compound & symmetry & system & method & remark & result & measured \\
\hline
double perovskite Cs$_2$AgInF$_6$ & - & +3% uniaxial deformation along [001] & DFT (PBE) & doubtful & hole conductivity effective mass (directional harmonic mean) 1.873 m₀ & - \\
SnSiS$_2$Se$_2$ & - & 2D slab, +3% in-plane biaxial strain & DFT (PBEsol) & doubtful: the gap is so narrow that the bands may be inverted & hole conductivity effective mass (directional harmonic mean) 0.451 m₀ & - \\
SrPbGeO4 & P212121 & - & DFT (PBE) & doubtful & hole conductivity effective mass (directional harmonic mean) 1.964 m₀ & - \\
SbP$_4$TaO$_{10}$ & Pc, No. 7 & -1% (010) biaxial strain & DFT (PBE) & doubtful & hole conductivity effective mass (directional harmonic mean) 1.688 m₀ & - \\
AuCu7O4 & C2/m & - & PBE+D4 & doubtful: the gap is so narrow that the bands may be inverted & hole conductivity effective mass (directional harmonic mean) 0.530 m₀ & - \\
CdHgI$_4$ (cadmium mercury iodide) & P$\bar{4}$m2, No. 115 & - & PBE+D3(BJ) & - & hole conductivity effective mass (directional harmonic mean) 0.552 m₀; VRH shear modulus G 5.54 GPa; modulus of elasticity (Hill average) 14.65 GPa; C$_{11}$ 30.22 GPa; C$_{12}$ 4.60 GPa & - \\
bronze-phase titanium dioxide & - & +3.6% [001] uniaxial strain, lateral dimensions fixed & AM05 & - & hole conductivity effective mass (directional harmonic mean) 3.544 m₀; strain energy 12.56 meV/atom; uniaxial stress σ (positive in tension) 8.677 GPa & unstrained TiO2 (anatase, I41/amd): hole mass = 0.8 m_e \\
MgAl$_2$HfO$_6$ (magnesium aluminum hafnium oxide) & P$\bar{3}$m1, No. 164 & - & DFT (PBEsol) & doubtful & hole conductivity effective mass (directional harmonic mean) 1.744 m₀ & - \\